Calculated properties

CaPd2Au4(1 0 1) slab (I4/mmm), slab thickness = 8.4 Å | r2SCAN meta-GGA | specific surface energy 1.18 J m-2
CoNi2Cu2Al5(1 1 0) slab (P4mm), slab thickness = 8.2 Å | r²SCAN+rVV10 (remark: doubtful: it includes the strain energy of another functional's geometry) | specific surface energy 1.78 J m-2
InCu3Au4Sn4(1 0 0) slab (C2/m), slab thickness = 19.9 Å | HISS (remark: doubtful: it includes the strain energy of another functional's geometry) | specific surface energy 0.72 J m-2
Y5Sc4In4 (I4/m), (101) surface, 4.4 Å film | GGA-PBEsol | specific surface energy 1.30 J m-2
FeCo2Al8(0 0 1) slab (Immm), slab thickness = 10.6 Å | r2SCAN meta-GGA (remark: not the ground state; doubtful: it includes the strain energy of another functional's geometry) | specific surface energy 1.93 J m-2
thallium(III) fluoride(0 1 0) slab (Pnma), slab thickness = 10.6 Å | vdW-DF-cx (remark: doubtful: it includes the strain energy of another functional's geometry) | specific surface energy 0.43 J m-2
MgGaNO (Pca21), (100) surface, 8.4 Å film | DFT-LDA (remark: doubtful: it includes the strain energy of another functional's geometry) | specific surface energy 1.71 J m-2
PtAgCu2(1 0 0) slab (I4/mmm), slab thickness = 6.0 Å | r2SCAN meta-GGA | specific surface energy 1.56 J m-2
Ba5Ca(0 1 0) slab (Amm2), slab thickness = 4.3 Å | r²SCAN+SOC (remark: doubtful: it includes the strain energy of another functional's geometry) | specific surface energy 0.37 J m-2
InAl2Sb3 (C2), (100) surface, 13.3 Å film | HSE06 hybrid DFT | specific surface energy 0.52 J m-2
Sc2VC2(0 1 0) slab (C2/c), slab thickness = 4.8 Å | HSE06 hybrid DFT (remark: doubtful: it includes the strain energy of another functional's geometry) | specific surface energy 2.18 J m-2
Y2AuZn(1 1 0) slab (Fm-3m), slab thickness = 7.5 Å | r2SCAN meta-GGA | specific surface energy 1.10 J m-2